We ran HSE06 on r2SCAN geometries on the recoil ejection of I from the surface of H-terminated Si(100)-(2×1) (initially one H per dimer atom) with 6.8 H atoms per nm² replaced by I (outermost I atom with 1 I-Si bond to the surface, recoil along the outward surface normal, 1.18 nm² cell, 0 K) (remark: the same calculation in r2SCAN missed its lab check on differences between elements' cohesive energies) and found that its ΔE for removal of neutral I to infinity (all atoms frozen) is 2.71 eV.